Calculated properties

| crystal | symmetry | theory | result |
|---|---|---|---|
| Ca2EuLa3Zn3In3 | Imm2, No. 44 | PET-OMat-S (machine-learned potential) | Hill shear modulus 19.64 GPa; isotropic Young's modulus in the Voigt–Reuss–Hill (VRH) scheme 50.40 GPa; Γ-point frequency of the computational cell's topmost phonon branch 157.9 cm⁻¹; ΔE_mix vs. F-43m CaLaZnIn and F-43m EuLaZnIn 3.724 meV/atom; VRH Poisson's ratio 0.283; aggregate compressional wave velocity V_P 3.360 km s⁻¹ |
| Ca5Mg3Si4 | P-43m, No. 215 | PET-OMAD-S (machine-learned potential) | Hill shear modulus 25.65 GPa; isotropic Young's modulus in the Voigt–Reuss–Hill (VRH) scheme 63.60 GPa; Γ-point frequency of the computational cell's topmost phonon branch 282.5 cm⁻¹; ΔE_mix vs. Fm-3m Mg2Si and Fm-3m Ca2Si -12.07 meV/atom; VRH Poisson's ratio 0.239; aggregate compressional wave velocity V_P 6.059 km s⁻¹ |
| Ba2CdCu | R3m | MACE-MPA-0 (machine-learned potential) | Hill shear modulus 5.06 GPa; isotropic Young's modulus in the Voigt–Reuss–Hill (VRH) scheme 12.92 GPa; second-order elastic constant C11 22.69 GPa; second-order elastic constant C12 9.11 GPa; second-order elastic constant C13 4.08 GPa; second-order elastic constant C33 12.55 GPa |
| BaGe2Te3 | P-3m1, No. 164 | DFT (PBEsol) | Hill shear modulus 29.06 GPa; isotropic Young's modulus in the Voigt–Reuss–Hill (VRH) scheme 71.82 GPa; second-order elastic constant C11 77.84 GPa; second-order elastic constant C12 16.13 GPa; second-order elastic constant C13 35.84 GPa |